{"formula": "InTe", "sg": "C2/m", "case": "+1.5% biaxial strain in the (001) plane, other dimensions held", "xc": "PBE+D3(BJ)", "mean nearest-neighbour distance [Å]": 2.908, "minimum first-shell coordination distance d_min of Te [Å]": 2.923, "maximum first-shell bond length around tellurium [Å]": 2.952}
{"formula": "trigonal Ir5Pt3Si4", "sg": "P3m1, trigonal", "case": "on the lattice of Pt3Ni5Si4", "xc": "GGA-PBEsol", "mean nearest-neighbour distance [Å]": 2.358, "avg. 1NN shell distance (Ir site) [Å]": 2.578}
{"formula": "cubic SeSn", "sg": "Fm-3m, cubic", "case": "on the lattice of GeSe", "xc": "GGA-PBE", "mean nearest-neighbour distance [Å]": 2.827, "average nearest-neighbor distance at the 6-coordinate Sn site [Å]": 2.827}
{"formula": "hexagonal GeO3Zr2", "sg": "P-6m2, hexagonal", "case": "on the lattice of Ti2GeO3", "xc": "GGA-PBEsol", "mean nearest-neighbour distance [Å]": 2.192, "average nearest-neighbor distance at the 6-coordinate Zr site [Å]": 2.174}